Computed values

HfPt3S8 [P-3m1] was studied in rVV10, where its elastic constant C13 equals 23.68 GPa, its elastic constant C33 equals 37.31 GPa, its elastic constant C44 equals 18.85 GPa and its ν (Hill average) equals 0.235.
Within PBEsol, SrNiZn2 [R3m] is found to have an elastic constant C13 of 20.33 GPa, an elastic constant C33 of 84.33 GPa, an elastic constant C44 of 12.06 GPa, a ν (Hill average) of 0.315, a speed of sound (longitudinal, polycrystalline) of 3.995 km/s and a polycrystalline shear wave velocity of 2.075 km/s.
Cs2MoCl4Br2 [I4/mmm] was studied in PBEsol, where its elastic constant C13 equals 8.66 GPa, its elastic constant C33 equals 14.90 GPa, its elastic constant C44 equals 7.47 GPa, its largest atomic spin magnetic moment equals 1.425 μB, its ν (Hill average) equals 0.286 and its speed of sound (longitudinal, polycrystalline) equals 2.203 km/s.
Within r2SCAN, B11 TiAu [P4/nmm] is found to have an elastic constant C13 of 129.1 GPa, an elastic constant C33 of 213.8 GPa, an elastic constant C44 of 91.99 GPa, a ν (Hill average) of 0.312, a speed of sound (longitudinal, polycrystalline) of 4.508 km/s and a polycrystalline shear wave velocity of 2.356 km/s.
Within PBEsol, Al4PAs2Sb [R3m] is found to have an elastic constant C13 of 36.76 GPa, an elastic constant C33 of 136.5 GPa, an elastic constant C44 of 32.34 GPa, a ν (Hill average) of 0.271, a HV (empirical estimate) of 5.632 GPa and a speed of sound (longitudinal, polycrystalline) of 5.743 km/s.
TeAsBr [P3m1] was studied in rev-vdW-DF2, where its elastic constant C13 equals 15.59 GPa, its elastic constant C33 equals 34.10 GPa, its elastic constant C44 equals 14.43 GPa and its ν (Hill average) equals 0.246.
CsRbNa2S2 [P4mm] was studied in PBEsol, where its elastic constant C13 equals 18.31 GPa, its elastic constant C33 equals 34.88 GPa, its elastic constant C44 equals 9.94 GPa, its ν (Hill average) equals 0.286, its speed of sound (longitudinal, polycrystalline) equals 3.491 km/s and its polycrystalline shear wave velocity equals 1.911 km/s.
CsIrS2 [R3m] was studied in PBEsol, where its elastic constant C13 equals 40.77 GPa, its elastic constant C33 equals 109.8 GPa, its elastic constant C44 equals 32.03 GPa, its ν (Hill average) equals 0.271, its speed of sound (longitudinal, polycrystalline) equals 4.238 km/s and its polycrystalline shear wave velocity equals 2.376 km/s.
Within PBEsol, Cs4Na2AsP [P-6m2] is found to have an elastic constant C13 of 9.06 GPa, an elastic constant C33 of 8.12 GPa, an elastic constant C44 of 10.42 GPa, a ν (Hill average) of 0.243, a speed of sound (longitudinal, polycrystalline) of 2.296 km/s and a polycrystalline shear wave velocity of 1.338 km/s.
Within PBEsol, ordered GaP0.8As0.2 [I-4] is found to have an elastic constant C13 of 57.81 GPa, an elastic constant C33 of 129.4 GPa, an elastic constant C44 of 64.75 GPa, a ν (Hill average) of 0.241, a HV (empirical estimate) of 7.707 GPa and a speed of sound (longitudinal, polycrystalline) of 5.822 km/s.
Within WC, CsYIn2Br6 [R3] is found to have an elastic constant C13 of 9.65 GPa, an elastic constant C33 of 12.08 GPa, an elastic constant C44 of 4.19 GPa, a ν (Hill average) of 0.424, a speed of sound (longitudinal, polycrystalline) of 1.967 km/s and a polycrystalline shear wave velocity of 0.716 km/s.
Within PBEsol, RbLaSTe [R3m] is found to have an elastic constant C13 of 20.55 GPa, an elastic constant C33 of 49.93 GPa, an elastic constant C44 of 19.13 GPa, a ν (Hill average) of 0.263, a speed of sound (longitudinal, polycrystalline) of 3.523 km/s and a polycrystalline shear wave velocity of 1.998 km/s.
Zr2TaIn [P4/mmm] was studied in HSE06, where its elastic constant C13 equals 93.59 GPa, its elastic constant C33 equals 136.8 GPa, its elastic constant C44 equals 79.93 GPa, its ν (Hill average) equals 0.333, its speed of sound (longitudinal, polycrystalline) equals 4.323 km/s and its polycrystalline shear wave velocity equals 2.162 km/s.
infinite-layer SrCuO2 [P4/mmm] was studied in PBEsol, where its elastic constant C13 equals 48.09 GPa, its elastic constant C33 equals 175.2 GPa, its elastic constant C44 equals 54.58 GPa, its ν (Hill average) equals 0.255, its speed of sound (longitudinal, polycrystalline) equals 6.118 km/s and its polycrystalline shear wave velocity equals 3.508 km/s.
MgGeTe2 [P63mc] was studied in LDA, where its elastic constant C13 equals 22.44 GPa, its elastic constant C33 equals 82.22 GPa, its elastic constant C44 equals 4.85 GPa and its ν (Hill average) equals 0.389.
YScSe2 [P4/mmm] was studied in HSE06, where its elastic constant C13 equals 27.67 GPa, its elastic constant C33 equals 199.6 GPa, its elastic constant C44 equals 17.26 GPa, its ν (Hill average) equals 0.321, its speed of sound (longitudinal, polycrystalline) equals 4.922 km/s and its polycrystalline shear wave velocity equals 2.527 km/s.